DFT results

crystal  method  remark  activation energy for migration of the Sb–vacancy pair on Ru sites along [1-210] [eV]  activation energy for migration of the Sb–vacancy pair on Ru sites along [10-1-1] [eV]
Sb diffusion along the (10-12)[1-210] symmetric tilt grain boundary in hcp Ru  RPBE  the same calculation in r2SCAN missed its lab check  2.36  2.81